r²SCAN predicts that Mg2Ir2Ge (C2/c) has a v_F (rms) of 3.64 10⁵ m/s, an intraband plasma frequency for a-axis polarisation of 1.50 eV, a b-axis plasma frequency of 1.47 eV and an ω_p (E ∥ c) of 2.06 eV.
HSE06+D3 gives Ca4HfN4 (calcium hafnium nitride) (P-1) a magnetization M of 0.00 μ_B/atom.
a fit to the RPA's screening (on r2SCAN's bands) predicts that ZnAlON (Pna2_1) has an inverse screening radius of 1.39 Å⁻¹.
Boltzmann equation in r2SCAN, with O's mass set to 9.3 gives Zn2HfO4 (C2/m) (temperature: 300, mass of: O, mass: 9.3) an average lattice thermal conductivity at 300 K (BTE, r2SCAN) with the atomic mass of one element changed of 15.41 W m⁻¹ K⁻¹, a lattice thermal conductivity along the most conductive direction at 300 K (BTE, r2SCAN, atomic mass of one element changed) of 20.91 W m⁻¹ K⁻¹, a smallest principal component of the lattice thermal conductivity tensor at 300 K from the Boltzmann transport equation with r²SCAN and a modified mass for one element of 10.31 W m⁻¹ K⁻¹, a ratio of κ_ph along the most conductive direction to that along the least conductive at 300 K with one element assigned a different mass (Boltzmann transport, r²SCAN meta-GGA) of 2.03, a direction-averaged κ_L at 300 K without isotope scattering (r2SCAN phonon BTE, modified atomic mass for one element) of 15.72 W m⁻¹ K⁻¹ and a r²SCAN BTE mode-averaged phonon linewidth normalized by frequency at 300 K with mass substitution on one element of 1.86 %.
HSEsol gives half-Heusler ZrPtSn a computed smallest valence-to-conduction band separation at the same k-point of 2.18 eV, a computed band gap with SOC of 1.21 eV, a D_calc of 10.70 g cm⁻³ and an E_hull (compound itself excluded from the hull) of -264 meV atom⁻¹.
r²SCAN gives CoPt3O6 (cobalt platinum oxide) (Cmmm) (remark: without scattering by spins) a lattice thermal conductivity along the a axis at 300 K from the Boltzmann transport equation with r2SCAN of 22.78 W m⁻¹ K⁻¹, a phonon thermal conductivity along b at 300 K from r²SCAN Boltzmann transport calculations of 19.39 W m⁻¹ K⁻¹, a κ_L,c(300 K) from DFT (r2SCAN) + phonon BTE of 33.59 W m⁻¹ K⁻¹, a Tr(κ_L)/3 of the isotopically pure material at 300 K (BTE, r2SCAN functional) of 25.47 W m⁻¹ K⁻¹ and a highest principal lattice thermal conductivity (LTC) at 300 K from an r2SCAN phonon BTE calculation of 33.59 W m⁻¹ K⁻¹.
r²SCAN predicts that the Y5Si3H (10-12) surface (P6_3/mcm) has an E_vac − E_F of 3.37 eV.
r2SCAN+rVV10 predicts that the CdSbSe2Cl (100) surface (C2/m) has a surface energy of 0.33 J/m^2.
r2SCANh gives Ba3GeO4 (Pmn2_1) a computed smallest valence-to-conduction band separation at the same k-point of 3.55 eV, a computed band gap with SOC of 3.54 eV, a D_calc of 5.61 g cm⁻³ and an E_hull (compound itself excluded from the hull) of 137 meV atom⁻¹.
r²SCAN gives LiBa2OsO6 (Fm-3m) a maximum atomic magnetic moment μ_max of 0.44 μB, a volume magnetization μ_0M of 0.09 T, a Fermi-level spin polarization magnitude of 93 % and an energy gain of the FM state over the most stable alternative spin configuration of 12 meV per magnetic atom.
HSE06 predicts that Y3RuO6 (R-3) has a computed electronic band gap of 2.17 eV.
r2SCAN+U predicts that CaNiAs2O7 (P-1) has a computed electronic band gap of 3.54 eV.
r²SCAN predicts that Gd3AlS6 (gadolinium aluminum sulfide) (Cmc2_1) has a D_calc of 4.90 g cm⁻³, an E_hull (compound itself excluded from the hull) of -15 meV atom⁻¹ and an energy of cohesion of 5.44 eV/atom.
r²SCAN gives BaMg2P2 (barium magnesium phosphide) (P-3m1) a D_calc of 3.28 g cm⁻³, an E_hull (compound itself excluded from the hull) of -116 meV atom⁻¹ and an energy of cohesion of 3.58 eV/atom.
r²SCAN gives the Al17O21N3 (101) surface (P1) a surface energy of 2.06 J/m^2.
r2SCAN+rVV10 gives orthorhombic SiSe2 (Ibam) a bulk modulus B_0 of 15 GPa.
r2SCANh, of the electrons alone, at long wavelengths predicts that TbCuTe2 (P3m1) has a birefringence magnitude of 0.058 and a refr. index of 3.114.
HSE06 gives CuInSnS4 thiospinel (Imma) a maximum directional lattice thermal conductivity κ_lat at T = 300 K (BTE with HSE06 force constants) of 2.81 W m⁻¹ K⁻¹.
rev-vdW-DF2 gives ZrSeS (P3m1) a magnetization M of 0.00 μ_B/atom.
r²SCAN gives Ga2Ge2O7 (C2/c) a highest principal lattice thermal conductivity (LTC) at 300 K from an r2SCAN phonon BTE calculation of 8.49 W m⁻¹ K⁻¹.
r²SCAN gives the Sc-Ni-In compound Sc2NiIn8 (P4/mmm) a mean atomic volume of 21.7 A^3/atom.
r²SCAN gives Ta3SiN (Cmcm) a D_calc of 14.00 g cm⁻³, an E_hull (compound itself excluded from the hull) of 84 meV atom⁻¹, an energy of cohesion of 7.51 eV/atom and a density of states at the Fermi level of 0.33 per eV per atom.
r²SCAN gives the Ce-Ni compound CeNi (Cmcm) a maximum atomic magnetic moment μ_max of 0.73 μB, a volume magnetization μ_0M of 0.25 T, a Fermi-level spin polarization magnitude of 57 % and an energy gain of the FM state over the most stable alternative spin configuration of 5 meV per magnetic atom.
r²SCAN predicts that AgV3O8 (silver vanadium oxide) (P2_1/m) has a high-frequency relative permittivity of 6.12, a lowest optical phonon frequency ω_opt(Γ) of 31 cm⁻¹ and a mean infrared-active phonon frequency of 73 cm⁻¹.